H2O/Ru(0001) with 1.9 EtCp nm⁻² preadsorbed, A = 1.59 nm² by r2SCAN+rVV10//rev-vdW-DF2 (remark: the same calculation in rev-vdW-DF2 missed its lab check on clean surfaces; the clean surface's cell may differ in width) => adsorption energy penalty vs. the clean surface (positive = weaker binding) 0.15 eV
Mo(N(CH3)2)4 adsorbed on Mo(110) precovered with 3.4 N(CH3)2 per nm², A = 1.75 nm² by RPBE//rev-vdW-DF2 (remark: the same calculation in rev-vdW-DF2 missed its lab check on clean surfaces; an adsorbed state may be short-lived) => adsorption energy penalty vs. the clean surface (positive = weaker binding) 4.55 eV